KCdBr3 (R-3) by HSE => Raman scattering efficiency of the strongest peak above 50 cm⁻¹ (HSE06) 67.6 10⁻⁹ per cm and steradian, HSE06-calculated total Raman efficiency S_tot for shifts above 50 cm⁻¹ without LO lines 178.0 10⁻⁹ per cm and steradian, integrated intensity of the strongest Raman mode normalized to the total spectral area, calculated with HSE06 38 %, maximum phonon frequency ω_max at Γ (HSE06, no NAC) 146 cm-1
tetragonal K5Li2Te2 (P4/nmm) by r²SCAN => magnetic moment 0.00 Bohr magnetons per atom
tetragonal Au2Li3Sn2 (P-4m2) by r²SCAN => ρ 8.24 g/cm³, energy above the convex hull of competing phases -1 meV/atom, E_coh per atom 3.08 eV per atom, total DOS at the Fermi energy 0.31 per eV per atom
NaLuF4 (P3) by r²SCAN => ρ 6.56 g/cm³, energy above the convex hull of competing phases -41 meV/atom, E_coh per atom 5.44 eV per atom
cubic HfIrLiSi (F-43m), temperature: 300, mass of: Li, mass: 1.0 by Boltzmann equation in PET-MAD, on a structure that the potential relaxed and DFT didn't, with Li's mass set to 1 => relative coherence contribution to the lattice thermal conductivity at 300 K (BTE, machine-learned potential, mass of one element modified) 2.58 %, four-phonon scattering fraction for heat-carrying phonons at 300 K (BTE, MLIP, one element's mass changed) 4.7 %, phonon MFP at 50% κ_L accumulation at 300 K from the MLIP-based BTE with the atomic mass of one element modified 29.8 nm, phonon BTE thermal conductivity in the a direction at 300 K from an ML potential with a modified mass for one atomic species 5.28 W/m·K, MLIP-based phonon thermal conductivity in the b direction at 300 K from Boltzmann transport theory with one element's mass artificially altered 5.28 W/m·K, c-axis lattice thermal conductivity κ_l at T = 300 K from Boltzmann transport with a machine-learning force field (MLFF) and a modified mass for one atomic species 5.28 W/m·K
monoclinic AgC2N3 (P21/m) by r²SCAN+rVV10 => frequency of the highest optical mode at q = 0 neglecting LO–TO splitting 2389 cm-1, phonon frequency ω of the strongest Raman-active mode with 120 < ω < 400 cm⁻¹ 219 cm-1, absolute Raman efficiency of the dominant line in the 120–400 cm⁻¹ window 609.4 10⁻⁹ per cm and steradian, peak area of the strongest Raman mode in the 120–400 cm⁻¹ region normalized to the area of the entire spectrum 22 %, total Raman scattering efficiency in the 120–400 cm⁻¹ range (excluding LO modes) 641.5 10⁻⁹ per cm and steradian
orthorhombic ClNNb (Pmmn) by r²SCAN => shear modulus 29 GPa, modulus of elasticity 70 GPa
Sc25Pt4Au21Sn21Sb4 (R3m) by r²SCAN+rVV10, from the elastic constants => v_L (polycrystal) 4.43 km/s, transverse elastic wave velocity v_t of the polycrystalline material 2.42 km/s, θ_D from the elastic constants C_ij 285 K
Ba2MnTe6 (Amm2) by r²SCAN+rVV10 => computed bandgap 0.00 eV
Bi12SnO20 (I23), (301) surface by r²SCAN => surface formation energy 0.60 J m⁻²
monoclinic AsKS2 (Cc) by r²SCAN => ε_∞ (r2SCAN) 4.36
tetragonal HgNa2O4Si (I-4) by HSE (remark: or more) => HSE06 minimum direct CB1–CB2 splitting near the CBM 3 eV
orthorhombic Ca2CdNi2 (Immm) by r²SCAN => ρ 5.03 g/cm³, energy above the convex hull of competing phases 59 meV/atom, E_coh per atom 3.07 eV per atom, total DOS at the Fermi energy 0.54 per eV per atom
tetragonal CMo (I41md) by r²SCAN => bulk modulus K 368 GPa
rhombohedral AuScTe2 (R3m) by HSE => computed bandgap 0.51 eV
Ba13La2Ti16O48 (R3m) by r²SCAN => enthalpy of formation -3.42 eV per atom
rhombohedral C2Ca3LaN6Ta4 (R-3m) by r²SCAN => shear modulus 149 GPa, modulus of elasticity 362 GPa
CaLuHf2N4 (R-3m), wavelength: 1240, thickness: 10 by r²SCAN => reflectance contrast between polarisations at 1240 nm 6 points, spectrally averaged (400–700 nm) volume-normalised absorption of a small nanosphere in water 4.9 μm² per μm³, spectrally averaged (700–1350 nm) volume-normalised absorption of a small nanosphere in water 33.9 μm² per μm³, mean interband contribution to Im ε between 800 and 2500 nm 6.7
GeNbOI2Cl2F (P1) by r²SCAN+D4 => magnetic moment 0.00 Bohr magnetons per atom
orthorhombic CuGeTi (Pnma), (013)-oriented surface by r²SCAN+rVV10 => surface formation energy 2.00 J m⁻²
rhombohedral O7Pd3Zn (R-3), (0001)-oriented surface by r²SCAN => ionization energy 7.35 eV
Cu3TeSe2 (Imm2), spin-orbit: if heavy by Eliashberg theory (on r²SCAN's linear response, with PBEsol's spin-orbit correction) => superconducting critical temperature T_c from the isotropic Eliashberg equations 1.2 K, superconducting transition temperature from anisotropic Eliashberg theory in r2SCAN, including any correction for spin-orbit coupling 1.3 K, EPC constant λ 0.60, α²F-weighted log-average phonon energy from r2SCAN, including any correction for SOC 8.1 meV, linear specific heat coefficient γ_el (r2SCAN, incl. any SOC correction) 17.27 mJ/(mol K²), r2SCAN London penetration depth λ_L in the clean limit, including any SOC correction 53 nm
monoclinic ordered PbHf0.75Ti0.25O3 (Pc) by r²SCAN => ρ 9.59 g/cm³, energy above the convex hull of competing phases 19 meV/atom
monoclinic CrN5OP2Si (Cm), (001)-oriented surface by r²SCAN (remark: may be polar) => surface formation energy 2.76 J m⁻²
tetragonal ordered LiIn0.125Ga0.875Te2 (P-4) by r²SCAN+rVV10 => ρ 4.69 g/cm³, energy above the convex hull of competing phases 2 meV/atom, E_coh per atom 3.12 eV per atom
Mg7Ga3 (P63mc) by r²SCAN => hyperbolic bandwidth 0.00 eV, CIELAB chroma C*_ab 0.0, color coordinate L* 90, a* (redness/greenness) 0.00, CIELAB b* 0.0, minimum plasma energy over polarizations 4.75 eV
monoclinic B5GeSi (Cm) by G₀W₀@r²SCAN => computed E_g,dir − E_g (G0W0, no excitonic effects) 0.61 eV
Zr2RuGe2 (C2/m) by r²SCAN => shear modulus 80 GPa, modulus of elasticity 204 GPa
Li3AgIn4Se4S4 (R3m) by HSE => computed smallest valence-to-conduction band separation at the same k-point 0.49 eV
monoclinic C3Si (C2/m) by r²SCAN => magnetic moment 0.00 Bohr magnetons per atom
MgInGaTe2Se2 (C2), wavelength: 430, thickness: 400, diameter: 20, bias: 0.8, gap: HSE06, bands: semilocal by AMSET (on r²SCAN's bands) => μ_e in the photodiode 257.5 cm2/V·s, photodiode hole mobility μ_h 72.7 cm2/V·s
cubic AlPtTm4 (F-43m) by r²SCAN => ρ 10.09 g/cm³, energy above the convex hull of competing phases -14 meV/atom, total DOS at the Fermi energy 0.86 per eV per atom